Calculated properties

Task: estimate the r²SCAN result for EuRb3Si2O7 (P63/mmc).
Answer: formation energy -2.76 eV per atom

Task: estimate the r2SCAN+rVV10 result for C16H12CoN8 (P-1).
Answer: formation energy 0.05 eV per atom

Task: estimate the r²SCAN result for TiMoGe (Pnma).
Answer: formation energy -0.51 eV per atom

Task: estimate the r2SCAN+U result for FeGd3O6 (Cmc21).
Answer: formation energy -3.30 eV per atom

Task: estimate the r2SCAN+rVV10 result for InTbCaBr6 (P-31c).
Answer: formation energy -1.86 eV per atom

Q: What does r²SCAN give for AlZn2Ir5B2 (P4/mbm)?
A: The formation energy is -0.41 eV per atom.

Task: estimate the r²SCAN result for AuPt4 (R-3m).
Answer: formation energy 0.03 eV per atom

Q: What does r2SCAN+rVV10 give for SiC2N6H12F6 (bis(guanidinium) hexafluorosilicate) (C2/m)?
A: The formation energy is -1.20 eV per atom.

Task: estimate the r2SCAN+rVV10 result for Na2K3RbI6 (C2/m).
Answer: formation energy -1.60 eV per atom

Q: What does r2SCAN+rVV10 give for Zr2UK2Te6 (C2/m)?
A: The formation energy is -1.16 eV per atom.

Q: What does r²SCAN give for URh2Na2S6 (C2/m)?
A: The formation energy is -1.19 eV per atom.

Task: estimate the r²SCAN result for Pt6Cu5 (P1).
Answer: formation energy -0.13 eV per atom